Q: What does r²SCAN give for an O atom (bonded to 1 In and 3 Zn; 3.74 Å from the defect) at an O vacancy holding one H (charge -1; as H on metal; the missing O was bonded to 1 In and 3 Zn; nearest metals Zn at 1.7 Å, Zn at 1.9 Å, Zn at 2.6 Å, In at 3.1 Å and Ga at 3.3 Å) in InGaZnO4 in the amorphous phase (remark: not checked against measurements; a learned potential made the glass; metals trap two of the electrons, and in HSE06 such forms are almost never as stable as charge +1; without the cell's charged background, about 0.2 eV higher per unit of positive charge; with the core hole its sign may differ)?
A: The initial-state O 1s core-level binding energy shift relative to the O average in the defect-free film is 0.15 eV and the change in the atom's initial-state O 1s binding energy on introducing the defect is 0.05 eV.